When the W/AlAs(110) interface is calculated with DFT (r2SCAN), the interfacial energy is 2.01 J/m^2.
When P6/mmm LaCu2(10-11) on P63/mmc InGaO3(11-20) is calculated with r2SCAN+rVV10 (remark: this method failed a lab check: work of separation), the interfacial work of separation is 2.63 J/m^2.